Calculated properties

* ordered Zr$_{0.25}$Ti$_{0.75}$O$_{2}$ (space group Pm), -1.2% [010] uniaxial strain: SG4 atomic volume 12 A^3/atom
* CuAlSSe (space group I2$_{1}$2$_{1}$2$_{1}$), (010) biaxial strain, ε = +1%: GGA-PBEsol theoretical VBM–CBM gap 1.3 eV